Calculated properties

When SiGeO4 in P21 (ε_biax = -3% in the (001) plane) is calculated with HSE06 hybrid DFT, the calculated minimum vertical band gap is 6.237 eV.